DFT results

Cd₄PbSe₅ (Imm2, #44), -4.5% uniaxial strain along [001], other dimensions held / DFT (r2SCAN) (remark: doubtful) / directional harmonic mean hole mass ⟨1/m_h*⟩⁻¹: 3.893 m0
SnMg₂K₂Rb₂Si (Amm2, #38), on the lattice of Rb2K2Cd2SnSi / DFT-PBEsol (remark: doubtful: the gap is so narrow that the bands may be inverted) / directional harmonic mean hole mass ⟨1/m_h*⟩⁻¹: 1.128 m0